Simulation summary

When In2TeCl6 [Fm-3m] (gap: HSE06, wavelength: 589, thickness: 500) is calculated with r²SCAN+rVV10 with independent particles and HSE06's gap, where absorption reaches 1 per μm (remark: by direct transitions alone, 0.18 eV above the indirect gap), the absorption onset (α = 1 μm⁻¹) is 3.28 eV. When LuSbO4 [P2/c] is calculated with r2SCAN, the ion-clamped dielectric constant (r²SCAN) is 3.99. When KYNi3As3O [P4/nmm] is calculated with PBEsol, the min. plasma freq. over all directions is 0.39 eV, the intraband plasma frequency maximised over crystal directions is 5.17 eV, the root-mean-square band velocity at E_F is 4.73 10⁵ m/s, the electron mean free path–resistivity product λρ_0 is 13.5 10⁻¹⁶ Ω m², the ρλ along the best axis is 9.0 10⁻¹⁶ Ω m² and the current spin polarization P (majority minus minority) is 0.0 %. When Pd3Bi2Te2 [P-3m1] is calculated with r2SCAN, the V/N is 23.9 A^3/atom. We ran HSE06 on Ag2HgAl2Se5 [C2] and found that its calculated direct band gap is 1.67 eV. We ran r2SCAN on L12 FePt3 and found that its root-mean-square band velocity at E_F is 3.70 10⁵ m/s. When La2TlH2 [I4/mmm] is calculated with r2SCAN, the V/N is 21.5 A^3/atom. When K2Cd2SnP [P4mm] is calculated with r2SCAN, the electron-phonon resistivity at 300 K is 34.3 uOhm cm. We ran r2SCAN on Ti2B2C [P-6m2] and found that its V/N is 9.5 A^3/atom. When double perovskite Cs2AgAsCl6 [Fm-3m] is calculated with DD-r²SCANH with spin-orbit coupling, the calculated energy gap is 2.77 eV. We ran r²SCAN, of the electrons alone on CsAgZrSe3 [Cmcm] and found that its optical index n is 2.851 and its linear birefringence is 0.924. We ran r2SCAN on Pd3TlBiS2 [R-3m] and found that its V/N is 20.5 A^3/atom. We ran r²SCAN+rVV10 on GaTeCl [Cmc21] and found that its lowest zone-center optical phonon frequency is 61 cm^-1 and its highest Γ-point phonon frequency including LO–TO splitting is 374 cm^-1. When Mg5Zn3Ta4O18 [P3] is calculated with r²SCAN+rVV10, the heat of formation is -2.83 eV atom⁻¹. When Ta2Te [P4/nmm] is calculated with r²SCAN+rVV10, the current spin polarization P (majority minus minority) is 0.0 %, the root-mean-square band velocity at E_F is 2.27 10⁵ m/s, the min. plasma freq. over all directions is 1.66 eV, the electron mean free path–resistivity product λρ_0 is 24.1 10⁻¹⁶ Ω m², the ρλ along the best axis is 20.5 10⁻¹⁶ Ω m² and the resistivity scaling figure of merit ρ_0 × λ (worst axis) is 37.3 10⁻¹⁶ Ω m². When Sr3TeO4Br2 [Amm2] is calculated with r2SCAN, the net spin moment is 0.00 μB per atom. We ran r2SCAN on SrTiN2 [P4/nmm] and found that its ρ is 4.68 g cm⁻³, its energy above the lowest-energy combination of other phases is -137 meV/atom and its crystal binding energy relative to isolated atoms is 5.62 eV atom⁻¹. We ran r2SCAN on Mg2PdZn [Fm-3m] and found that its V/N is 16.3 A^3/atom. We ran r2SCAN on WSb2O6 [Pc] and found that its heat of formation is -1.83 eV atom⁻¹. We ran HSE06 on Sr2CaTeO6 [P21/c] and found that its calculated direct band gap is 5.48 eV. We ran the Bethe-Salpeter equation (on r²SCAN's bands) on Rb2NiH4 [I4/mmm] and found that its BSE-calculated electron–hole binding energy of the lowest-lying spin-singlet exciton is 1.440 eV, its first bright exciton energy above S_1 is 0.000 meV, its total oscillator strength of the lowest bright exciton is 0.29 per nm³, its oscillator strength of the first bright exciton along its strongest polarization direction is 0.4 per nm³ and its singlet–triplet energy gap ΔE_ST is 706.8 meV. We ran r2SCAN on Li2(BF4)F [C2/m] and found that its net spin moment is 0.00 μB per atom. We ran r2SCAN on Rh2FeGa [Fm-3m] and found that its net spin moment is 1.12 μB per atom. When Ti5ON4 [R-3m] is calculated with r2SCAN, the net spin moment is 0.00 μB per atom.